crystal  symmetry  case  method  result
CrTiZr4N6  No. 156  C(N) defect (site 3 of 6), 1 in every 24 substituted  PBEsol+DMFT  maximum long-time d-shell magnetic moment in the paramagnetic phase 1.975 μB; largest instantaneous d-shell magnetic moment 2.478 μB
ordered MnAlSi0.5Ge0.5  No. 74  -  PBEsol+DMFT  maximum long-time d-shell magnetic moment in the paramagnetic phase 1.511 μB; largest instantaneous d-shell magnetic moment 2.325 μB; mass enhancement m*/m 3.373
CrTe2I  C2/m  sheet, 1 layer  PBEsol+DMFT  maximum long-time d-shell magnetic moment in the paramagnetic phase 3.472 μB; largest instantaneous d-shell magnetic moment 3.669 μB
Rb2CrCl4  I4/mmm  (001) surface, 7.9 Å film  PBEsol+DMFT  maximum long-time d-shell magnetic moment in the paramagnetic phase 3.926 μB; largest instantaneous d-shell magnetic moment 3.980 μB